Simulation summary

AuCrF7 (space group P21)
functional: r2SCAN+U+rVV10
volume per atom: 13 Å³/atom